Relaxed structures from a DFT study of these cases:
- N on Si's site with added H near the interface of Si4O5N2 on Si(001)
- N on Si's site near the interface of Si4O5N2 on Si(001)

They can include metastable forms and reference structures, such as a clean host or a free molecule. Learned potentials proposed many of the starting structures, and made any amorphous part.

A periodic cell (H7N23O54Si153, charge +1, net moment 1 μB), relaxed in r2SCAN:
237
Lattice="11.5491 0 0 0 11.5491 0 -0.5436 -0.5228 28.8671" pbc="T T T"
O 10.942 7.29 0.14
O 0.407 11.343 0.308
O 3.314 11.317 0.326
Si 9.325 3.838 0.543
Si 10.313 11.414 0.498
O 5.172 6.027 0.597
Si 4.957 11.25 0.623
Si 2.217 3.562 0.651
Si 4.586 7.534 0.655
Si 5.21 3.285 0.815
Si 9.498 7.436 0.985
Si 2.284 7.584 1.014
Si 1.857 11.347 1.124
Si 9.567 1.787 1.805
O 5.547 8.07 1.859
Si 5.483 5.231 2.039
Si 1.802 5.522 2.027
Si 9.557 9.568 1.952
Si 5.484 1.459 2.135
Si 1.844 1.827 2.231
Si 9.397 5.506 2.214
Si 5.534 9.664 2.295
Si 1.823 9.418 2.384
Si 7.583 1.716 3.261
Si 11.353 1.853 3.409
Si 11.406 5.546 3.433
Si 7.404 5.594 3.412
Si 7.619 9.643 3.39
Si 3.654 5.553 3.512
Si 11.336 9.446 3.514
Si 3.695 1.72 3.635
Si 3.687 9.565 3.753
Si 7.486 3.64 4.74
Si 7.49 7.599 4.705
Si 7.573 -0.071 4.82
Si 11.342 7.488 4.814
Si 11.35 11.442 4.785
Si 3.683 3.677 4.927
Si 11.361 3.689 4.87
Si 3.686 7.506 4.882
Si 3.627 11.449 5.067
Si 9.392 7.518 6.14
Si 5.629 3.663 6.226
Si 9.392 3.681 6.181
Si 1.716 7.524 6.192
Si 5.628 7.546 6.189
Si 5.647 11.424 6.235
Si 9.462 11.432 6.2
Si 1.723 3.671 6.25
Si 1.644 11.431 6.265
Si 1.676 9.466 7.541
Si 9.418 9.464 7.513
Si 1.683 1.773 7.638
Si 5.601 1.763 7.621
Si 9.419 1.77 7.599
Si 1.711 5.619 7.587
Si 5.619 5.618 7.561
Si 9.389 5.617 7.551
Si 5.59 9.473 7.558
Si 3.642 1.74 8.94
Si 3.663 5.624 8.922
Si 11.318 5.621 8.94
Si 3.612 9.486 8.874
Si 7.511 9.473 8.914
Si 11.322 9.476 8.914
Si 7.505 1.734 8.995
Si 11.321 1.767 8.998
Si 7.5 5.619 8.962
Si 11.32 -0.186 10.344
Si 3.643 3.672 10.272
Si 7.498 3.685 10.308
Si 11.327 3.699 10.33
Si 3.613 7.587 10.258
Si 7.477 7.573 10.291
Si 11.329 7.578 10.282
Si 3.604 11.361 10.3
Si 7.449 11.337 10.364
Si 5.557 3.636 11.63
Si 5.524 7.644 11.623
Si 9.411 7.621 11.636
Si 1.713 -0.199 11.715
Si 9.391 -0.146 11.714
Si 1.733 3.639 11.658
Si 9.404 3.676 11.686
Si 1.697 7.554 11.661
Si 5.475 11.291 11.715
Si 5.496 5.666 12.822
Si 9.408 5.687 12.928
Si 5.533 1.695 12.998
Si 1.726 5.591 12.973
Si 1.707 1.732 13.079
Si 9.388 1.772 13.092
Si 1.744 9.425 13.118
Si 9.298 9.483 13.1
Si 5.427 9.421 13.227
Si 7.41 5.822 14.102
Si -0.202 5.428 14.313
Si 3.673 5.536 14.264
Si 3.666 1.67 14.408
Si 7.413 1.725 14.405
Si -0.239 9.506 14.384
Si -0.228 1.734 14.457
Si 7.409 9.618 14.564
Si 3.496 9.203 14.74
Si 7.27 3.876 15.29
Si 10.92 7.436 15.298
Si 3.686 3.663 15.681
Si 7.161 7.574 15.677
Si -0.231 -0.192 15.843
Si 3.706 -0.223 15.84
Si -0.282 3.619 15.889
Si 7.566 -0.012 16.084
Si 9.01 3.864 16.741
Si 5.573 4.447 16.831
Si 9.166 7.106 16.793
Si 3.035 7.42 16.788
H 1.726 1.712 16.917
Si 1.742 0.217 17
Si 1.836 4.27 16.952
N 1.937 6.028 16.953
Si 5.444 6.798 17.165
Si 5.548 -0.071 17.36
N 9.136 5.446 17.396
Si 9.639 -0.013 17.498
H 1.157 6.396 17.497
O 8.273 2.742 17.753
O 2.107 8.372 17.841
O 5.366 10.102 18.3
N 5.638 1.345 18.434
O 6.019 3.945 18.36
N 9.735 7.646 18.365
O 10.222 1.135 18.544
O 2.045 3.689 18.473
O 9.448 10.244 18.456
Si 6.887 2.594 18.609
O 6.244 6.937 18.598
Si 9.642 6.011 18.909
Si 1.861 0.007 19.319
O 11.068 5.395 19.356
Si 9.381 8.946 19.415
Si 1.949 8.493 19.488
N 3.564 -0.07 19.642
Si 4.473 9.994 19.687
Si 4.545 1.357 19.809
N 1.055 1.533 19.917
O 3.521 8.695 19.871
N 1.185 10.022 19.91
Si 10.881 1.338 20.039
Si 1.95 3.074 19.978
Si 7.119 7.093 19.958
N 7.8 8.697 20.035
O 7.414 2.345 20.105
N 8.476 5.962 20.128
O 1.306 7.138 20.226
N 3.495 2.568 20.569
Si 0.444 5.75 20.656
O 10.41 9.023 20.715
O 7.632 -0.24 20.843
O 10.661 -0.008 20.898
O 10.157 2.505 20.899
O 1.351 4.374 20.855
O 5.484 9.836 20.928
H 6.15 6.89 21.031
Si 7.091 9.808 21.124
Si -0.043 10.183 21.119
Si 7.067 1.234 21.256
N 5.382 1.204 21.352
Si 9.067 5.702 21.717
N 10.818 5.948 21.947
H 2.898 0.582 22.087
Si 3.891 1.657 22.087
O 8.696 4.213 22.213
Si 9.281 2.714 22.273
O 7.993 1.736 22.479
O 8.163 6.755 22.547
O 7.423 9.324 22.643
O 0.648 10.337 22.592
Si 7.294 7.861 23.334
O 5.703 7.485 23.362
O 10.206 2.478 23.562
O 3.977 2.073 23.66
H 1.337 4.797 23.677
Si 11.015 6.203 23.664
O 10.833 7.784 24.02
Si 1.058 10.879 24.105
O 2.554 -0.06 24.347
H 7.113 4.389 24.306
N 0.899 5.488 24.271
O 3.273 8.101 24.323
O 9.698 5.572 24.406
O 0.072 0.535 24.527
Si 4.755 7.529 24.677
Si 3.612 1.044 24.917
Si 10.534 1.661 24.915
N 7.883 7.761 24.933
N 7.156 4.955 25.142
N 0.918 9.489 25.091
O 4.65 6.031 25.334
Si 8.432 6.09 25.294
Si 10.941 8.767 25.317
O 4.946 0.275 25.419
O 9.825 9.925 25.43
Si 2.233 8.505 25.526
O 9.255 0.926 25.586
N 5.414 8.62 25.833
Si 1.378 5.552 25.935
O -0.469 2.755 25.961
Si 7.096 8.836 26.049
N 7.304 10.559 26.029
O 3.056 1.945 26.14
Si 5.772 5.144 26.139
O 1.847 7.078 26.198
Si 8.934 11.026 26.236
O 2.506 4.47 26.36
O 2.987 9.38 26.646
Si 5.959 -0.077 26.657
O 10.918 7.903 26.68
N 5.124 3.678 26.778
N 8.905 6.145 26.923
Si 3.428 3.294 27
N 0.033 5.247 26.977
Si 4.478 9.102 27.175
O 6.517 1.302 27.304
Si -0.365 3.606 27.325
O 6.323 6.033 27.395
Si 10.492 6.507 27.401
O 7.494 8.376 27.562
O 9.252 11.026 27.831
Si 6.099 2.759 27.919
Si 7.66 6.782 27.93
N 5.119 10.543 27.885
O 0.738 2.835 28.207
O 4.397 7.893 28.23
O 9.899 3.578 28.276
O 7.444 3.461 28.478
H 1.224 7.306 28.525
N 3.207 3.003 28.72

A periodic cell (H7N23O54Si153, charge +2), relaxed in r2SCAN:
237
Lattice="11.5491 0 0 0 11.5491 0 -0.5436 -0.5228 28.8671" pbc="T T T"
O 10.943 7.296 0.145
O 0.408 11.347 0.313
O 3.316 11.322 0.334
Si 9.325 3.845 0.543
Si 10.313 11.42 0.494
Si 2.22 3.563 0.644
O 5.179 6.032 0.602
Si 4.96 11.257 0.619
Si 4.591 7.54 0.657
Si 5.215 3.288 0.81
Si 9.498 7.439 0.984
Si 2.287 7.588 1.012
Si 1.858 11.351 1.124
Si 9.566 1.792 1.804
O 5.55 8.077 1.864
Si 5.487 5.234 2.039
Si 1.804 5.525 2.025
Si 9.556 9.574 1.951
Si 5.488 1.465 2.135
Si 1.844 1.833 2.232
Si 9.397 5.512 2.217
Si 5.536 9.67 2.298
Si 1.823 9.419 2.385
Si 7.586 1.721 3.259
Si 11.352 1.859 3.406
Si 11.409 5.548 3.429
Si 7.407 5.597 3.413
Si 7.623 9.649 3.393
Si 3.656 5.553 3.509
Si 11.333 9.453 3.513
Si 3.697 1.724 3.631
Si 3.686 9.567 3.753
Si 7.488 3.643 4.738
Si 7.491 7.604 4.704
Si 7.575 -0.063 4.821
Si 11.344 7.492 4.809
Si 11.35 11.45 4.783
Si 3.684 3.681 4.924
Si 11.362 3.694 4.868
Si 3.687 7.508 4.878
Si 3.628 11.455 5.064
Si 9.394 7.52 6.135
Si 9.463 -0.112 6.201
Si 1.725 3.674 6.245
Si 5.631 3.665 6.222
Si 9.395 3.685 6.178
Si 1.717 7.527 6.186
Si 5.629 7.548 6.185
Si 5.649 11.426 6.231
Si 1.645 11.434 6.261
Si 9.388 5.617 7.547
Si 1.675 9.47 7.534
Si 9.418 9.468 7.506
Si 1.684 1.779 7.633
Si 5.6 1.768 7.616
Si 9.421 1.78 7.601
Si 1.71 5.622 7.579
Si 5.618 5.619 7.554
Si 5.589 9.476 7.552
Si 3.643 1.737 8.934
Si 3.662 5.627 8.911
Si 11.32 5.623 8.933
Si 3.612 9.49 8.864
Si 7.512 9.473 8.905
Si 11.32 9.479 8.903
Si 7.501 1.731 8.991
Si 11.329 1.765 8.997
Si 7.499 5.621 8.955
Si 3.611 7.59 10.243
Si 3.605 -0.186 10.296
Si 11.32 -0.187 10.338
Si 3.639 3.679 10.262
Si 7.498 3.689 10.304
Si 11.322 3.706 10.326
Si 7.48 7.575 10.281
Si 11.322 7.581 10.269
Si 7.453 11.335 10.357
Si 5.551 3.612 11.619
Si 1.692 7.565 11.637
Si 9.41 7.623 11.631
Si 5.522 7.654 11.602
Si 1.712 -0.204 11.706
Si 9.393 -0.148 11.71
Si 1.737 3.619 11.651
Si 9.402 3.672 11.685
Si 5.481 11.285 11.704
Si 5.51 5.677 12.797
Si 1.679 5.606 12.947
Si 9.399 5.688 12.919
Si 5.535 1.682 12.999
Si 1.701 1.721 13.081
Si 9.388 1.768 13.089
Si 1.741 9.422 13.112
Si 9.3 9.482 13.097
Si 5.437 9.42 13.219
Si 3.651 5.385 14.13
Si 7.408 5.822 14.108
Si -0.225 5.422 14.32
Si 3.663 1.631 14.399
Si 7.415 1.717 14.407
Si -0.238 9.507 14.383
Si -0.233 1.727 14.462
Si 7.413 9.62 14.564
Si 3.506 9.181 14.71
Si 7.277 3.871 15.282
Si 10.915 7.44 15.299
Si 3.68 3.637 15.679
Si 7.165 7.579 15.681
Si 3.705 -0.255 15.849
Si -0.231 -0.198 15.848
Si -0.287 3.613 15.894
Si 7.566 -0.016 16.09
Si 9.005 3.865 16.751
Si 5.579 4.451 16.814
Si 9.169 7.106 16.805
H 1.746 1.695 16.905
Si 3.03 7.412 16.852
Si 1.742 0.2 17.008
Si 1.834 4.255 16.957
N 1.947 6.013 16.96
Si 5.459 6.805 17.184
Si 5.549 -0.084 17.37
N 9.135 5.446 17.403
Si 9.639 -0.016 17.506
H 1.149 6.38 17.481
O 8.261 2.742 17.75
O 2.091 8.369 17.861
O 6.001 3.938 18.34
O 5.364 10.091 18.306
N 5.63 1.339 18.431
N 9.734 7.645 18.372
O 10.221 1.138 18.542
O 2.054 3.671 18.469
O 9.446 10.24 18.457
Si 6.874 2.59 18.608
O 6.256 6.92 18.609
Si 9.643 6.009 18.921
Si 1.858 0.003 19.332
O 11.073 5.397 19.357
Si 9.378 8.946 19.425
Si 1.942 8.493 19.516
N 3.562 -0.077 19.644
Si 4.472 9.989 19.698
Si 4.541 1.35 19.815
N 1.052 1.529 19.918
O 3.519 8.689 19.876
N 1.182 10.022 19.925
Si 10.877 1.339 20.042
Si 1.951 3.067 19.983
Si 7.125 7.089 19.978
N 7.797 8.695 20.04
O 7.401 2.35 20.103
N 8.479 5.959 20.138
O 1.305 7.136 20.241
N 3.495 2.563 20.57
Si 0.442 5.745 20.666
O 10.407 9.024 20.722
O 7.629 -0.239 20.834
O 1.351 4.369 20.85
O 10.652 -0.007 20.896
O 10.152 2.509 20.897
O 5.484 9.832 20.936
H 6.146 6.886 21.04
Si 7.091 9.811 21.131
Si -0.051 10.187 21.133
Si 7.064 1.234 21.257
N 5.38 1.198 21.353
Si 9.068 5.7 21.73
N 10.819 5.943 21.953
H 2.897 0.583 22.09
Si 3.892 1.656 22.093
O 8.691 4.212 22.22
Si 9.28 2.714 22.276
O 7.994 1.734 22.476
O 8.164 6.762 22.548
O 7.43 9.33 22.648
O 0.638 10.348 22.602
Si 7.297 7.867 23.341
O 5.706 7.494 23.364
O 10.209 2.478 23.56
O 3.98 2.075 23.663
H 1.317 4.771 23.696
Si 11.019 6.205 23.671
O 10.839 7.786 24.024
Si 1.057 10.887 24.116
O 2.556 -0.056 24.349
H 7.116 4.39 24.31
N 0.903 5.49 24.276
O 3.275 8.109 24.325
O 9.698 5.575 24.407
O 0.075 0.544 24.54
Si 4.756 7.535 24.678
Si 3.614 1.046 24.92
Si 10.533 1.667 24.918
N 7.887 7.764 24.939
N 7.157 4.958 25.145
N 0.919 9.495 25.098
O 4.651 6.036 25.334
Si 8.434 6.092 25.297
Si 10.943 8.771 25.32
O 4.947 0.277 25.422
O 9.827 9.929 25.429
Si 2.235 8.512 25.528
O 9.252 0.932 25.586
N 5.417 8.623 25.836
Si 1.382 5.559 25.939
O -0.479 2.767 25.963
N 7.306 10.561 26.032
O 3.057 1.949 26.142
Si 5.773 5.151 26.139
Si 7.098 8.839 26.053
O 1.848 7.085 26.201
Si 8.935 11.03 26.233
O 2.508 4.476 26.365
Si 5.963 -0.073 26.657
O 10.918 7.909 26.685
O 2.988 9.385 26.651
N 5.127 3.683 26.778
N 8.908 6.146 26.927
Si 3.43 3.299 26.997
N 0.037 5.255 26.984
Si 4.48 9.107 27.175
O 6.521 1.306 27.305
Si -0.363 3.614 27.326
O 6.322 6.037 27.397
Si 10.494 6.513 27.404
O 7.496 8.38 27.567
O 9.255 11.032 27.83
Si 6.104 2.764 27.912
Si 7.66 6.785 27.929
N 5.122 10.548 27.887
O 0.743 2.835 28.201
O 4.401 7.903 28.237
O 9.911 3.587 28.292
O 7.449 3.466 28.474
H 1.226 7.316 28.525
N 3.212 3.006 28.722

A periodic cell (H7N23O54Si153, charge +2), relaxed in r2SCAN:
237
Lattice="11.5491 0 0 0 11.5491 0 -0.5436 -0.5228 28.8671" pbc="T T T"
O 10.947 7.296 0.145
O 0.4 11.339 0.333
O 3.31 11.319 0.356
Si 9.326 3.84 0.529
Si 10.303 11.42 0.496
Si 2.212 3.552 0.638
O 5.161 6.023 0.6
Si 4.587 7.537 0.648
Si 4.959 11.263 0.613
Si 5.203 3.274 0.799
Si 9.499 7.436 0.979
Si 2.281 7.58 1.008
Si 1.849 11.344 1.136
Si 9.559 1.79 1.819
O 5.555 8.075 1.847
Si 5.477 5.224 2.034
Si 1.798 5.517 2.035
Si 9.544 9.565 1.963
Si 5.485 1.464 2.151
Si 9.399 5.505 2.213
Si 1.83 1.831 2.254
Si 5.532 9.659 2.307
Si 1.807 9.399 2.398
Si 7.58 1.71 3.275
Si 11.339 1.846 3.426
Si 11.401 5.533 3.436
Si 7.403 5.579 3.407
Si 7.613 9.637 3.406
Si 3.648 5.533 3.509
Si 11.318 9.45 3.526
Si 3.689 1.709 3.64
Si 3.672 9.55 3.753
Si 7.48 7.584 4.71
Si 7.56 -0.083 4.838
Si 7.475 3.637 4.752
Si 11.333 7.478 4.824
Si 11.329 11.432 4.822
Si 3.668 3.67 4.938
Si 11.346 3.686 4.889
Si 3.678 7.485 4.888
Si 3.615 11.426 5.075
Si 9.377 7.502 6.147
Si 5.613 3.655 6.231
Si 9.377 3.672 6.196
Si 1.708 7.513 6.197
Si 5.618 7.533 6.192
Si 5.631 11.412 6.243
Si 9.43 11.425 6.235
Si 1.713 3.66 6.259
Si 1.637 11.421 6.283
Si 9.396 9.438 7.533
Si 1.672 1.765 7.65
Si 5.569 1.754 7.618
Si 9.381 1.773 7.626
Si 1.697 5.607 7.597
Si 5.594 5.607 7.571
Si 9.368 5.605 7.569
Si 1.673 9.446 7.558
Si 5.574 9.457 7.566
Si 3.646 5.616 8.938
Si 11.303 5.608 8.948
Si 7.483 9.447 8.935
Si 3.609 9.463 8.894
Si 11.307 9.45 8.919
Si 3.629 1.733 8.957
Si 11.302 1.747 8.993
Si 7.445 1.753 9.009
Si 7.471 5.614 8.978
Si 3.61 3.665 10.29
Si 7.405 3.696 10.347
Si 11.29 3.671 10.317
Si 7.431 7.546 10.33
Si 3.595 7.565 10.289
Si 11.314 7.557 10.297
Si 3.598 11.347 10.306
Si 7.449 11.344 10.338
Si 11.315 11.343 10.335
Si 9.385 7.618 11.638
Si 9.38 -0.15 11.691
Si 1.692 3.609 11.652
Si 5.467 3.712 11.739
Si 9.35 3.667 11.653
Si 1.683 7.524 11.691
Si 5.48 7.604 11.703
Si 1.702 11.306 11.717
Si 5.493 11.284 11.693
Si 9.347 5.65 12.872
Si 5.563 1.684 12.967
Si 1.616 5.535 12.967
Si 1.706 1.691 13.06
Si 9.408 1.773 13.066
Si 5.3 5.71 13.063
Si 1.724 9.396 13.15
Si 9.322 9.508 13.073
Si 5.447 9.437 13.225
Si 7.381 5.828 14.097
Si 3.697 1.505 14.349
Si 11.219 5.503 14.277
Si 7.442 1.724 14.39
Si 11.264 9.477 14.386
Si -0.209 1.761 14.462
Si 7.44 9.624 14.543
Si 3.333 5.359 14.564
Si 3.535 9.178 14.733
Si 7.342 3.872 15.273
Si 11.134 7.455 15.512
Si 3.808 3.388 15.676
Si 7.246 7.586 15.665
Si -0.212 -0.192 15.805
Si -0.206 3.705 15.833
Si 3.739 11.254 15.845
Si 7.599 -0.011 16.06
N 2.646 5.928 16.164
H 0.553 7.39 16.619
Si 9.088 3.893 16.746
Si 3.227 7.478 16.713
Si 2.026 4.317 16.827
Si 5.633 4.449 16.793
Si 9.233 7.137 16.777
H 1.794 1.72 16.882
Si 1.763 0.222 16.956
Si 5.564 6.836 17.155
Si 5.595 -0.066 17.354
N 9.168 5.47 17.396
Si 9.679 0.006 17.484
O 8.322 2.77 17.734
O 2.209 8.085 17.878
O 6.061 3.963 18.329
O 5.422 10.124 18.315
N 5.68 1.368 18.401
O 2.115 3.951 18.432
N 9.709 7.678 18.377
O 10.252 1.168 18.513
O 9.449 10.283 18.456
Si 6.934 2.614 18.586
O 6.311 6.947 18.602
Si 9.655 6.048 18.914
Si 1.902 0.028 19.266
O 11.081 5.439 19.368
Si 9.388 8.981 19.416
Si 2.011 8.451 19.486
N 3.6 -0.035 19.613
Si 4.513 10.031 19.694
Si 4.579 1.397 19.77
N 1.108 1.615 19.805
N 1.239 10.013 19.844
Si 2.001 3.167 19.894
O 3.571 8.726 19.861
Si 10.94 1.389 19.992
Si 7.156 7.121 19.977
O 7.449 2.36 20.083
N 8.495 5.981 20.14
N 7.818 8.73 20.063
O 1.345 7.158 20.288
N 3.537 2.63 20.496
Si 0.462 5.774 20.662
O 10.438 9.065 20.699
O 10.778 0.035 20.849
O 1.374 4.398 20.837
O 7.658 -0.215 20.862
O 10.193 2.524 20.881
H 6.169 6.921 21.034
O 5.503 9.884 20.953
Si 7.109 9.838 21.149
Si 0.02 10.195 21.069
Si 7.087 1.264 21.246
N 5.398 1.249 21.323
Si 9.09 5.716 21.719
H 2.872 0.679 22.033
Si 3.904 1.719 22.04
N 10.838 5.96 21.958
O 8.726 4.226 22.213
Si 9.313 2.729 22.254
O 8.014 1.767 22.467
O 8.185 6.764 22.563
O 0.701 10.334 22.553
O 7.434 9.342 22.668
Si 7.309 7.871 23.338
O 5.718 7.49 23.366
O 10.233 2.483 23.546
O 3.999 2.093 23.63
H 1.36 4.819 23.678
Si 11.026 6.211 23.669
O 10.835 7.789 24.031
Si 1.081 10.879 24.07
O 2.575 -0.049 24.311
H 7.125 4.391 24.315
N 0.91 5.496 24.279
O 3.282 8.105 24.324
O 9.715 5.575 24.423
O 0.083 0.525 24.5
Si 4.765 7.536 24.674
Si 3.627 1.059 24.878
Si 10.556 1.659 24.893
N 7.89 7.766 24.943
N 0.929 9.498 25.075
N 7.167 4.958 25.151
O 4.658 6.039 25.339
Si 8.443 6.096 25.294
Si 10.953 8.777 25.318
O 4.955 0.29 25.409
O 9.834 9.929 25.442
Si 2.239 8.511 25.519
O 9.275 0.934 25.58
N 5.421 8.629 25.835
O -0.443 2.75 25.947
Si 1.383 5.563 25.938
N 7.312 10.567 26.034
O 3.064 1.956 26.109
Si 5.78 5.154 26.139
Si 7.104 8.844 26.051
O 1.855 7.088 26.207
Si 8.943 11.038 26.23
O 2.508 4.481 26.376
Si 5.964 -0.068 26.644
O 2.987 9.389 26.645
O 10.932 7.915 26.688
N 5.127 3.686 26.78
N 8.91 6.154 26.928
Si 3.431 3.294 26.98
N 0.035 5.251 26.982
Si 4.478 9.11 27.167
O 6.525 1.307 27.303
Si -0.367 3.607 27.306
O 6.324 6.035 27.406
Si 10.498 6.518 27.399
O 7.492 8.386 27.57
O 9.256 -0.505 27.833
Si 6.099 2.761 27.908
Si 7.662 6.791 27.926
N 5.114 10.556 27.883
O 0.719 2.832 28.213
O 9.885 3.561 28.248
O 4.393 7.908 28.234
O 7.429 3.467 28.498
H 1.22 7.308 28.521
N 3.201 2.985 28.712

A periodic cell (H7N23O54Si153, charge +2), relaxed in r2SCAN:
237
Lattice="11.5491 0 0 0 11.5491 0 -0.5436 -0.5228 28.8671" pbc="T T T"
O 10.918 7.321 0.167
O 0.396 11.347 0.323
O 3.313 11.328 0.359
Si 10.299 11.435 0.484
Si 2.197 3.554 0.615
Si 9.3 3.866 0.568
O 5.164 6.027 0.602
Si 4.592 7.542 0.645
Si 4.962 11.275 0.612
Si 5.2 3.286 0.795
Si 9.47 7.455 0.994
Si 2.288 7.576 1.009
Si 1.847 11.346 1.127
Si 9.563 1.8 1.818
O 5.579 8.083 1.828
Si 5.479 5.231 2.037
Si 1.802 5.514 2.032
Si 9.547 9.584 1.965
Si 5.5 1.474 2.141
Si 1.836 1.837 2.236
Si 9.38 5.529 2.242
Si 5.547 9.665 2.295
Si 1.821 9.4 2.387
Si 7.595 1.71 3.27
Si 11.356 1.849 3.412
Si 11.408 5.535 3.431
Si 7.395 5.585 3.429
Si 7.624 9.644 3.404
Si 3.657 5.528 3.51
Si 11.335 9.448 3.51
Si 3.703 1.71 3.622
Si 3.691 9.545 3.74
Si 7.505 7.595 4.716
Si 7.595 -0.079 4.832
Si 7.506 3.632 4.752
Si 11.367 7.483 4.816
Si 11.374 11.43 4.793
Si 3.71 3.661 4.936
Si 11.382 3.685 4.879
Si 3.713 7.488 4.883
Si 3.656 11.426 5.056
Si 9.416 7.504 6.138
Si 1.755 3.646 6.248
Si 5.659 3.631 6.236
Si 9.42 3.662 6.183
Si 1.747 7.507 6.187
Si 5.652 7.527 6.196
Si 5.671 11.399 6.229
Si 9.487 11.413 6.2
Si 1.68 11.408 6.257
Si 9.43 5.598 7.546
Si 1.73 9.446 7.542
Si 9.46 9.447 7.514
Si 1.739 1.745 7.631
Si 5.648 1.725 7.624
Si 9.461 1.748 7.59
Si 1.756 5.597 7.58
Si 5.658 5.594 7.562
Si 5.633 9.457 7.563
Si 3.697 1.696 8.937
Si 3.71 5.594 8.917
Si 11.365 5.593 8.925
Si 11.372 9.443 8.904
Si 3.667 9.457 8.88
Si 7.557 9.451 8.918
Si 7.558 1.678 8.987
Si 11.371 1.722 8.967
Si 7.548 5.59 8.959
Si -0.166 3.648 10.282
Si 3.701 3.634 10.254
Si 7.546 3.629 10.274
Si -0.154 7.542 10.269
Si 7.55 7.55 10.284
Si 3.677 7.554 10.254
Si -0.161 11.333 10.324
Si 3.678 11.332 10.312
Si 7.549 11.304 10.391
Si 1.779 3.584 11.611
Si 5.622 3.614 11.617
Si 9.458 3.593 11.625
Si 5.6 7.62 11.611
Si 9.485 7.575 11.631
Si 1.766 7.508 11.65
Si 1.769 11.314 11.702
Si 5.564 11.289 11.724
Si 9.508 11.295 11.75
Si 5.585 5.639 12.803
Si 9.489 5.587 12.826
Si 1.775 5.511 12.913
Si 5.577 1.701 13.021
Si 1.758 1.698 13.055
Si 9.475 1.705 13.06
Si 1.809 9.397 13.09
Si 5.58 9.412 13.2
Si 9.524 9.381 13.178
Si 7.536 5.752 14.048
Si -0.195 5.375 14.202
Si 3.737 5.531 14.216
Si 3.683 1.706 14.439
Si 7.507 1.683 14.383
Si -0.159 1.645 14.464
Si -0.035 9.245 14.547
Si 7.569 9.57 14.544
Si 3.62 9.293 14.629
Si 7.361 3.826 15.265
Si 7.533 7.504 15.62
Si 3.679 3.724 15.705
Si 0.191 7.093 15.688
Si 3.721 -0.196 15.843
Si -0.234 3.606 15.796
Si -0.142 11.242 15.836
Si 3.408 7.145 15.894
Si 7.637 -0.043 16.056
N 1.764 6.404 16.483
Si 9.098 3.861 16.752
Si 5.663 4.414 16.782
Si 9.595 7.064 16.802
Si 1.766 4.547 16.877
H 1.761 1.718 16.955
Si 5.678 6.759 16.991
Si 1.758 0.216 17.051
Si 5.591 -0.048 17.32
N 9.281 5.419 17.426
Si 9.704 -0.03 17.484
O 8.335 2.75 17.749
H 1.414 7.562 17.75
O 1.154 8.415 18.167
O 5.36 10.135 18.244
O 6.085 3.957 18.328
N 5.671 1.368 18.388
O 1.978 4.023 18.44
N 9.73 7.646 18.439
O 10.262 1.154 18.501
O 6.252 6.955 18.517
O 9.436 10.262 18.463
Si 6.936 2.596 18.586
Si 9.644 6.016 18.975
Si 1.84 0.099 19.389
O 11.092 5.476 19.448
Si 9.358 8.972 19.438
N 3.561 -0.005 19.601
O 3.345 8.771 19.561
Si 4.393 10.011 19.574
Si 4.547 1.412 19.749
Si 1.716 8.599 19.673
N 1.047 1.684 19.867
Si 1.95 3.236 19.91
Si 7.096 7.084 19.908
Si 10.872 1.463 20.003
N 7.766 8.688 20.027
O 7.436 2.326 20.084
N 8.436 5.936 20.146
N 1.177 10.2 20.15
N 3.502 2.662 20.461
O 1.282 7.24 20.552
O 7.52 -0.269 20.819
O 10.127 2.637 20.847
Si 0.43 5.817 20.771
O 10.348 9.16 20.761
O 5.371 9.752 20.837
O 10.6 0.167 20.926
O 1.374 4.453 20.906
H 6.096 6.875 20.955
Si 6.979 9.777 21.084
Si 7.038 1.23 21.234
Si -0.154 10.347 21.217
N 5.35 1.266 21.314
Si 9.009 5.692 21.748
H 2.807 0.729 22.02
Si 3.858 1.753 22.019
N 10.752 5.946 22.014
Si 9.259 2.726 22.247
O 8.63 4.21 22.27
O 8 1.705 22.441
O 8.099 6.751 22.565
O 7.297 9.317 22.617
O 0.43 10.476 22.73
Si 7.225 7.863 23.329
O 5.641 7.461 23.375
O 10.207 2.448 23.521
O 3.963 2.117 23.613
H 1.285 4.798 23.719
Si 10.972 6.219 23.709
O 10.815 7.8 24.077
Si 0.996 10.964 24.193
O 2.521 -0.009 24.32
H 7.083 4.425 24.329
N 0.868 5.509 24.305
O 3.228 8.135 24.343
O 9.661 5.589 24.454
O 0.085 0.63 24.734
Si 4.704 7.549 24.689
Si 3.59 1.095 24.868
Si 10.475 1.724 24.938
N 7.839 7.791 24.93
N 0.887 9.544 25.141
N 7.119 4.992 25.166
Si 8.394 6.128 25.311
Si 10.914 8.809 25.346
O 4.912 0.316 25.404
O 4.599 6.064 25.378
O 9.793 9.966 25.428
Si 2.197 8.551 25.546
O 9.186 0.973 25.581
N 5.38 8.651 25.83
O 10.923 2.874 25.972
Si 1.354 5.598 25.959
Si 7.062 8.866 26.043
N 7.272 10.587 26.026
O 3.036 1.998 26.097
Si 5.74 5.184 26.157
O 1.809 7.126 26.223
Si 8.897 11.066 26.224
O 2.481 4.518 26.405
Si 5.928 -0.045 26.632
O 10.878 7.972 26.73
O 2.959 9.42 26.669
N 5.104 3.709 26.788
N 8.876 6.192 26.942
Si 3.409 3.321 26.982
N 0.013 5.307 27.013
Si 4.454 9.131 27.171
O 6.495 1.327 27.29
Si -0.405 3.674 27.342
O 6.293 6.061 27.424
Si 10.463 6.561 27.42
O 7.453 8.415 27.567
O 9.236 -0.486 27.825
Si 6.09 2.782 27.902
Si 7.628 6.825 27.939
N 5.1 10.574 27.879
O 0.721 2.856 28.167
O 4.374 7.923 28.232
O 9.919 3.659 28.374
O 7.443 3.464 28.473
H 1.218 7.302 28.526
N 3.195 2.989 28.711
